{"formula": "WNa3O3F3", "sg": "R3, No. 146", "case": "+2.4% uniaxial strain along [0001]", "xc": "AM05", "energy relative to the unstrained cell [meV/atom]": 1.209, "uniaxial stress, positive in tension [GPa]": 1.184}